Formula	Symmetry	Case	Functional	Remark	Result
Co2Ti10N5I3	P-4m2	wavelength: 555, thickness: 200	PBEsol, for the best-conducting or the mean polarisation	above a zero of ε1 at 2.17 eV that is too damped to count	ħω_p of the lowest plasmon (most conductive polarisation or polarisation average) 15.94 eV
zinc indium nitride ZnInN2	I-42d	(105) facet	r²SCAN+rVV10	-	γ_surf 0.07 J m⁻²